## MoNiAs in P-62m, (10-10) surface plane, 15.5 Å film
PBEsol results
computed VBM–CBM gap: 0.0 eV

## AuInSn in F-43m, (110) surface plane, 4.7 Å film
HSEsol+SOC results
computed VBM–CBM gap: 0.0 eV

## YLu3As2SbBi in Pm
r2SCAN results
computed VBM–CBM gap: 0.0 eV

## Sc4HfRu in P4/mmm, (110) surface plane, 6.8 Å film
HSE06 results
computed VBM–CBM gap: 0.0 eV

## CdSnO3 (cadmium metastannate) in R3c
HISS+SOC results
computed VBM–CBM gap: 3.6 eV
measured: CdSnO3 (perovskite): band gap 3.0 eV

## SnGe3Se3Te in R3m, (11-20) surface plane, 10.1 Å film
PBEsol results
computed VBM–CBM gap: 0.4 eV

## RhAuIn4 in P4/mmm, (101) surface plane, 14.8 Å film
HSE06 results
computed VBM–CBM gap: 0.0 eV

## La2Ru2Cd in Immm
PBEsol results
computed VBM–CBM gap: 0.0 eV

## TaRh in P4/mmm
HSE06 results
computed VBM–CBM gap: 0.0 eV
measured: TaRh (phase not stated): band gap 0 eV (a metal, no gap)

## W2TiVO8 in Imm2, (100) surface plane, 10.1 Å film
HSE06 results
remark: doubtful
computed VBM–CBM gap: 0.2 eV

## Sc4GeO8 in C2/m, (100) surface plane, 10.1 Å film
r2SCAN results
computed VBM–CBM gap: 4.4 eV

## FrLi2As, thin film exposing the (010) face, about 14 Å thick (on the ordered crystal's own axes), with Na for the outermost Li
HSEsol results
computed VBM–CBM gap: 0.6 eV

## Zr3N4 (trizirconium tetranitride) in R-3m, (11-20) surface plane, 5.1 Å film
HISS results
computed VBM–CBM gap: 1.9 eV
measured: bulk Zr3N4 (cubic (c-Zr3N4), I-43d): band gap 1.6 eV

## VPd2NiGe2 in P21/m
HSE06 results
computed VBM–CBM gap: 0.0 eV

## CsRb2Cr3Se6 in Cm
r2SCANh results
computed VBM–CBM gap: 1.8 eV

## LaPtBi (lanthanum platinum bismuthide) in P63mc
r2SCAN+SOC results
computed VBM–CBM gap: 0.0 eV

## ScRhPtSn in I-4m2, (100) surface, 6.3 Å film
mBEEF results
computed VBM–CBM gap: 0.0 eV

## Mg5Au4Ge in P4/mmm
r2SCAN results
computed VBM–CBM gap: 0.0 eV

## Mg2ZnO3 in P4/nmm, (001) surface plane, 12.7 Å film
PBEsol+D3(BJ) results
computed VBM–CBM gap: 1.8 eV

## BaRuIrAs2, thin film exposing the (100) face, about 8 Å thick, with Cu for the outermost Ru
r2SCAN results
computed VBM–CBM gap: 0.0 eV

## Ca2LaAg2Al7 in R-3m
N12-SX results
computed VBM–CBM gap: 0.0 eV

## Pd2NiTe6 in P-31m
LAK results
computed VBM–CBM gap: 0.0 eV

## Cu2O (red copper oxide) in Cmcm, (110) surface plane, 13.1 Å film
HSE06 results
computed VBM–CBM gap: 1.9 eV
measured: bulk Cu2O (Pn-3m): band gap 2.2 eV (direct)

## RuPt in P4/mmm
PBEsol+DMFT results
computed VBM–CBM gap: 0.0 eV